Calculated properties

DFT (PBEsol) run on PtTe2, (10-10) surface slab, roughly 14 angstroms thick (remark: doubtful) finished: density of states within about 0.2 eV of the Fermi level = 0.361 states/eV per atom
vdW-DF run on IrNi3GeSi3 (Pm), Sb substituting for Si (next to 2 Ge, 1 Ir and 5 Ni), 16.7% Sb finished: density of states within about 0.4 eV of the Fermi level = 0.319 states/eV per atom